Simulation summary

We ran DFT (PBEsol) on D022 vanadium trialuminide (under uniaxial strain of +1.6% in the [100] direction, other dimensions fixed) and found that its lowest Γ-point phonon frequency excluding acoustic modes (imaginary reported as negative) is 217.1 1/cm. We ran SevenNet-0 (machine-learned potential) on tetragonal NbTa₂V₃C₆ [P4mm, No. 99] and found that its lowest Γ-point phonon frequency excluding acoustic modes (imaginary reported as negative) is 50.39 1/cm. We ran PET-OMat-S+D3(BJ) (machine-learned potential) on trigonal scandium oxysulphide [P3̄m1, No. 164] and found that its lowest Γ-point phonon frequency excluding acoustic modes (imaginary reported as negative) is 188.1 1/cm, its mean κ_lat (T = 300 K) is 14.78 W/(m·K), its in-plane (⊥ c) lattice thermal conductivity at 300 K is 16.63 W/(m·K), its phonon thermal conductivity along the c-axis at 300 K is 11.08 W/(m·K) and its Tr(κL)/3 at 300 K with zero isotopic mass variance is 14.91 W/(m·K). We ran DFT (PBEsol) on cubic Mn₂MoSi [Fm3̄m, No. 225] and found that its lowest Γ-point phonon frequency excluding acoustic modes (imaginary reported as negative) is 205.9 1/cm. When RhCuTe4 [P2/m] (-0.8% uniaxial strain along [100]) is calculated with DFT (r2SCAN), the lowest Γ-point phonon frequency excluding acoustic modes (imaginary reported as negative) is 60.93 1/cm. When Nb [Fddd] (+1.5% biaxial strain in the (010) plane) is calculated with EAM (force field), the lowest Γ-point phonon frequency excluding acoustic modes (imaginary reported as negative) is 100.1 1/cm. We ran SevenNet-l3i5 (machine-learned potential) on Hf2CB [I41/amd] and found that its lowest Γ-point phonon frequency excluding acoustic modes (imaginary reported as negative) is 109.9 1/cm. We ran SevenNet-0 (machine-learned potential) on Ga2SSe2 [Cm] and found that its lowest Γ-point phonon frequency excluding acoustic modes (imaginary reported as negative) is 37.26 1/cm. We ran DFT (PBEsol) on trigonal Ga₃In₃As₄Sb₂ [P3m1, No. 156] and found that its lowest Γ-point phonon frequency excluding acoustic modes (imaginary reported as negative) is 25.48 1/cm. When orthorhombic Si₂Ge₃C [Imm2, No. 44] is calculated with DFT (LDA), the lowest Γ-point phonon frequency excluding acoustic modes (imaginary reported as negative) is 99.67 1/cm. When monoclinic Cd₂SnRb₂Te₄ [C2/m, No. 12] (at the lattice parameters of Rb₂SnZn₂Te₄) is calculated with DFT (PBEsol), the lowest Γ-point phonon frequency excluding acoustic modes (imaginary reported as negative) is 38.23 1/cm. We ran SevenNet-l3i5 (machine-learned potential) on orthorhombic CdCu₂SiS₂Se₂ [Fmm2, No. 42] (P = 0.5 GPa) and found that its lowest Γ-point phonon frequency excluding acoustic modes (imaginary reported as negative) is 47.81 1/cm. When tetragonal VTlK₂Se₄ [I4̄2m, No. 121] (P = 1.5 GPa) is calculated with DFT (r2SCAN), the lowest Γ-point phonon frequency excluding acoustic modes (imaginary reported as negative) is 43.59 1/cm, the one-third of the trace of the high-frequency dielectric tensor is 6.310 and the long-wavelength refractive index n∞ averaged over polarisation directions is 2.512. We ran DFT (PBEsol) on monoclinic Fe₃YLa₂Si₆ [C2/m, No. 12] and found that its lowest Γ-point phonon frequency excluding acoustic modes (imaginary reported as negative) is 104.6 1/cm. When Ga2AlBP4 [P3m1] is calculated with DFT (r2SCAN), the lowest Γ-point phonon frequency excluding acoustic modes (imaginary reported as negative) is 73.96 1/cm, the mean κ_lat (T = 300 K) is 20.44 W/(m·K), the in-plane (⊥ c) lattice thermal conductivity at 300 K is 21.26 W/(m·K), the phonon thermal conductivity along the c-axis at 300 K is 18.80 W/(m·K) and the Tr(κL)/3 at 300 K with zero isotopic mass variance is 20.96 W/(m·K). When HfNb3Sn2 [Amm2] is calculated with DFT (PBEsol), the lowest Γ-point phonon frequency excluding acoustic modes (imaginary reported as negative) is 83.04 1/cm. When rhombohedral AlIn₃Sb₂As₂ [R3m, No. 160] (-1.2% isotropic strain within the (0001) plane) is calculated with MACE-MPA-0 (machine-learned potential), the lowest Γ-point phonon frequency excluding acoustic modes (imaginary reported as negative) is 27.83 1/cm. We ran DFT (PBEsol) on orthorhombic CsSnBr3 [Pnma] and found that its lowest Γ-point phonon frequency excluding acoustic modes (imaginary reported as negative) is 21.65 1/cm. We ran DFT (r2SCAN) on AlB2-type yttrium disilicide ([0001], [11̄00] shear strain component = +3.6%) and found that its lowest Γ-point phonon frequency excluding acoustic modes (imaginary reported as negative) is 134.5 1/cm. When rhombohedral KAcSe₂ [R3̄m, No. 166] (-1% isotropic strain within the (0001) plane) is calculated with DFT (PBEsol), the lowest Γ-point phonon frequency excluding acoustic modes (imaginary reported as negative) is 85.98 1/cm, the one-third of the trace of the high-frequency dielectric tensor is 5.123, the long-wavelength refractive index n∞ averaged over polarisation directions is 2.263 and the birefringence (ne − no) is -0.287. We ran PET-OMat-S (machine-learned potential) on tetragonal Cu₂NbTi₃ [P4/mmm, No. 123] and found that its lowest Γ-point phonon frequency excluding acoustic modes (imaginary reported as negative) is 98.55 1/cm. When rhombohedral AgScS₂ [R3̄m, No. 166] is calculated with DFT (r2SCAN), the lowest Γ-point phonon frequency excluding acoustic modes (imaginary reported as negative) is 57.32 1/cm, the one-third of the trace of the high-frequency dielectric tensor is 6.412, the long-wavelength refractive index n∞ averaged over polarisation directions is 2.532 and the birefringence (ne − no) is 0.144. We ran WC on rhombohedral dimolybdenum nitride [R3̄m, No. 166] (P = 8 GPa) and found that its lowest Γ-point phonon frequency excluding acoustic modes (imaginary reported as negative) is 145.7 1/cm. We ran r²SCAN+rVV10 on rhombohedral Ca₂TeI₂ [R3̄m, No. 166] (at the lattice parameters of Sr₂TeI₂) and found that its lowest Γ-point phonon frequency excluding acoustic modes (imaginary reported as negative) is 43.31 1/cm.